Calculated properties

Formula; Symmetry; Case; Theory; Remark; Result
nickel segregated at the Ru(0001)∥Ta-terminated WC-type TaN(0001) coincidence interface; -; one solute atom per 1.01 nm², matched at 16:13 surface cells, rotated by 13.9°, TaN strained by 2.2% and 2.2%; PBEsol; "not checked against measurements; an idealized interface, with no sites tried inside the TaN"; energy change on moving the solute from a substitutional site in bulk Ru to the most stable segregation site -0.72 eV
the first intermediate in the aqueous cleavage of the Si-H bond of Si(OH)3-H by NH2O⁻; -; "3 further explicit waters, etchant at 1 mol/L, associative path; at this point: adduct"; B3LYP-D4/C-PCM; -; Si–H(leaving group) distance 1.492 Å
amorphous InZnO_x (In/Zn = 5/1); -; "In atom (bonded to 5 O; 2.69 Å from the defect) at interstitial H (charge -1; as a hydroxyl; nearest metals In at 2.6 Å, In at 2.6 Å, In at 2.7 Å, Zn at 2.9 Å and In at 2.9 Å)"; HSE06 on r²SCAN geometries; "such values missed their lab check, which had only other elements; a learned potential made the glass; it may ionize in a larger cell; metals trap two of the electrons, and in HSE06 such forms are almost never as stable as charge +1; includes a lasting rearrangement of the glass"; QCC C_Q for In-115 122 MHz
ZnInGaO4; R3m; interstitial Mg, ordered model, charge +2, no free-carrier scattering, 1e20 defects/cm³; PBEsol (partly with r²SCAN force constants) + T-matrix and Boltzmann transport; "the same calculation in r2SCAN missed its lab check on dopants that give free carriers; the defect's scattering is probably a little low; the real, disordered material conducts heat much less well"; lattice contribution to the thermal conductivity in the c direction at 300 K 14.2 W m⁻¹ K⁻¹
wurtzite AlN; -; Ti-O pair (Ti_Al–O_N), charge +1, spin 1/2, about Cs symmetry, nucleus: Al with 3 N at 1.85 to 1.88 Å and 1 O at 1.93 Å, 3.08 Å from the atom with the most spin; r²SCAN on HSE06 geometries; the isotropic part lacks core polarization; "²⁷Al isotropic hyperfine coupling constant 4.42 MHz; ²⁷Al anisotropic hyperfine constant b (A∥ = a + 2b) 0.49 MHz"
ScF3(100) at its fivefold site; -; ligand transfer F* + TiCl4 → Cl* + TiFCl3, which hands Cl to a top Sc atom (originally bonded to 5 F), 1.62 nm² cell; HSE06-D3(BJ)//r²SCAN+rVV10; "r2SCAN+rVV10 missed its lab check on barriers; a higher saddle may lie on the way; a lower path may exist"; "energy barrier from the adsorbed state 0.73 eV; transition-state energy relative to the separated reactants -0.87 eV; Ea,rev (from the adsorbed products) 0.03 eV"
Al(CH3)Cl* → Al(CH3)* + Cl* on Al/Ru-terminated RuAl(110); -; -; optB88-vdW//rev-vdW-DF2; this method puts whole depositions too far uphill; reaction energy E_rxn, non-interacting separate adsorbates -0.05 eV
SiO2 (amorphous, 4.1 surface OH per nm²); -; "surface O atom (bonded to Si, and to V of the adsorbate; accepting an H bond from O; 0.6 Å below the adsorbate-free surface's top heavy atom; one of 2 alike) beside the adsorbed product of the step O-H* + O-VO(OiPr)2* → (O)2VO(OiPr)* + iPrOH (earlier: VO(OiPr)3 binds at O-H and loses OiPr as iPrOH), coverage 0.69 per nm²"; r²SCAN on r²SCAN+rVV10 geometries; "one small patch, and a learned potential made the glass; the surface is metastable, as it has a lower form; the product may have lower forms"; "initial-state Bader charge of O (no core hole) -1.36 e; Bader atomic charge q(O) in the core-hole final state, hole charge counted -0.81 e"
a-In–Ga–Zn–O with cation ratio In:Ga:Zn = 2:1:1; -; "O atom (of a hydroxyl; neighbours Zn at 2.00 Å (which has 5 O), In at 2.18 Å (6 O), In at 2.25 Å (6 O); H at 1.007 Å; 1.01 Å from the defect) at interstitial H (charge +1; as a hydroxyl; nearest metals Ga at 2.4 Å, In at 2.5 Å, Zn at 2.6 Å, In at 2.6 Å and Zn at 3.0 Å), 1 eV broadening, energy scale calibrated to ZnO's measured peak"; LAK with a full core hole on r²SCAN geometries; "not checked against measurements; a learned potential made the glass"; peak photoabsorption cross section in the single-peaked O K-edge spectrum 1.40 Mb
subsurface interstitial S under the Si-terminated Mo3Si(110) surface; -; 1.5 S atoms/nm², most stable site 2.15 to 4.3 Å deep; rev-vdW-DF2; "this method missed its lab check on pure metals; metastable, as a structure with a displaced host atom lies over 1 eV lower"; "absorption energy (μ_S = E(H2S) − E(H2), gas-phase references, exothermic negative) 4.21 eV; energy referenced to sulfur adsorbed on the surface 6.06 eV"
a-In–Ga–Zn–O with cation ratio In:Ga:Zn = 1:2:1; -; "Zn atom (bonded to 4 O; 3.46 Å from the defect) at an O vacancy (charge +2; the missing O was bonded to 1 In, 2 Ga and 1 Zn; nearest metals In at 2.2 Å, Ga at 2.3 Å, Ga at 2.3 Å, Zn at 2.4 Å and Ga at 3.2 Å)"; r2SCAN; "such values missed their lab check; a learned potential made the glass; includes a lasting rearrangement of the glass"; "C_Q (e²qQ/h) of ⁶⁷Zn 24.8 MHz; electric field gradient asymmetry parameter 0.45"
Ni2Si; Pnma, no. 62; Ni randomly substituted for Si, 12.0 per 100 lattice sites, or 36% of the Si sites, begun with parallel moments; PBEsol; a cell changed shape, which a film might not allow; electronic density of states at the Fermi energy, N(EF) 0.84 states/(eV atom)
amorphous InGaO_x (In/Ga = 2/1); -; "O atom (bonded to 4 In; 3.97 Å from the defect) at an O vacancy holding one H (charge +1; as H on metal; the missing O was bonded to 2 In and 1 Ga; nearest metals Ga at 1.9 Å, In at 2.1 Å, In at 2.7 Å, In at 3.3 Å and In at 3.5 Å)"; r2SCAN; "such values missed their lab check; a learned potential made the glass"; "¹⁷O QCC (C_Q) 3.20 MHz; electric field gradient asymmetry parameter 0.65"
H interstitial near the amorphous Al2O3/amorphous SiO2 interface; -; 4.3 Å into the amorphous SiO2 from interface 2, bonded to 1 O at charge +1, bonded to 1 Si at charge -1; HSE06; "one site in one model; a metastable level; its rebonding leaves an atom further out short of a bond; the H stays a proton, with its electrons on the stack's own atoms; its depth differs with its charge; this method missed its lab check"; "+1/0 trap level above the valence band edge of amorphous Al2O3 4.67 eV; EC − Et (+1/0, a-Al2O3) 0.77 eV; +1/0 trap level above the valence band edge of amorphous SiO2 5.16 eV; EC − Et (+1/0, a-SiO2) 2.32 eV"
V2N; P-31m, no. 162; solute Na atoms, rich limits set by the pure elements or spontaneous vacancies, ignoring other compounds; PBEsol on r²SCAN geometries; not checked against measurements; "activation energy for interstitial diffusion at equilibrium under V-rich conditions, referenced to the most stable site 4.51 eV; activation energy for interstitial diffusion at equilibrium under N-rich conditions, referenced to the most stable site 6.20 eV"
atomic carbon adsorbed on iridium (211) with CHC preadsorbed at 3.7 per nm²; -; 1.09 nm² cell; RPBE//rev-vdW-DF2; "the same calculation in rev-vdW-DF2 missed its lab check on clean surfaces; the search may have missed a lower arrangement of the layer"; "formation energy relative to CH4(g) and H2(g) 2.05 eV; ΔΔE_ads vs. clean surface (positive = weaker binding) 0.47 eV"
reaction Rh(Cp)* + O* → Rh(cyclo[CCHCHCHCH])* + OH* on Rh(100); -; -; r²SCAN+rVV10//rev-vdW-DF2; the same calculation in rev-vdW-DF2 missed its lab check; E_act vs. separately adsorbed reactants 1.48 eV
clean NiSi(010) (Pnma setting, b the shortest axis); -; P atom (bonded to 3 Cl, and to 2 Si of the surface) of intact adsorbed PCl3, coverage 0.89 per nm²; RPBE ΔSCF on r²SCAN+rVV10 geometries; "not checked against measurements; the thin slab distorts; the surface is metastable, as it has a lower form; at best metastable, as a reacted form is lower"; P 2p3/2 BE shift from P with 3 bonded Cl neighbors in PCl3 vapor (WF of the adsorbate-free surface added) -4.20 eV
amorphous InGaO_x (In/Ga = 1/1); -; "Ga atom (neighbours O at 1.89, 1.90, 1.92 and 1.92 Å; H at 1.74 Å; nearest metal In at 2.97 Å; 1.74 Å from the defect) at interstitial H (charge -1; as H on metal; nearest metals Ga at 1.7 Å, In at 1.9 Å, Ga at 2.9 Å, Ga at 3.0 Å and In at 3.5 Å)"; r²SCAN ΔSCF; "not checked against measurements; a learned potential made the glass; usually not the lowest form at this charge; without the cell's charged background, about 0.2 eV higher per unit of positive charge"; XPS chemical shift ΔEb of the Ga 2p level relative to its mean in the defect-free film -0.65 eV
a-In-Zn-O (In:Zn = 1:3) containing an F_i defect; -; mean over sites; r2SCAN; "a learned potential made the glass; not checked against measurements; a lower hop is often missed; one hop doesn't show how mobile it is"; lowest single-hop migration barrier of F, charge -1 0.81 eV
bixbyite In2O3; Ia-3, no. 206; Ca at the In position, C2-symmetric In site, charge +1, no free-carrier scattering, 1e20 defects/cm³; r²SCAN + T-matrix and Boltzmann transport; "this method missed its lab check on dopants that give free carriers; the defect's scattering is probably a little low"; "lattice thermal conductivity reduction at 300 K 18 %; defect-induced thermal resistivity at 300 K 16 m K/kW"
gaseous MoCl5(hmds); -; name: (bis(trimethylsilyl)amido)pentachloromolybdenum; PBE0-D3(BJ)//ωB97X-D3(BJ); "not checked against measurements; an electronic state is unsure"; ionisation energy (vertical) 9.17 eV
3-atom Mo cluster on hydroxylated monoclinic HfO2(-111), with 2.3 terminal OH and 2.3 bridging OH per nm²; -; lowest form found, unreacted with the surface; PBEsol; "the same calculation in r2SCAN+rVV10 missed its lab check; may include a change of the surface itself; the intact adatom is only metastable; a cluster reacted with the surface in this method"; "energy gain per atom on clustering of isolated adatoms (positive if clustering is favorable) 1.91 eV; adatom detachment energy (one atom, final state an isolated adatom) 2.74 eV"
fluorinated MgO(111), with 13.1 bridging F per nm², after adsorbing 8.7 HF per nm²; -; 0.92 nm² cell; r²SCAN+rVV10; a rebuilt layer, which a real surface needn't reach; vacuum level offset between the modified and unmodified surfaces (modified minus unmodified), referenced to the bulk-like region of the slab -1.39 eV